First-principles data

r²SCAN predicts that the (101) surface of SrPtAuSn2 [P4/nmm] (ending in half a plane of Sr over AuSn) has an outer atoms move out from slab middle (Sr) of -0.39 Å. r²SCAN gives the (10-1) surface of monoclinic B3LaO6 [C2/c] (terminated by 2 O, with B beneath) an outer atoms move out from slab middle (O) of -0.11 Å.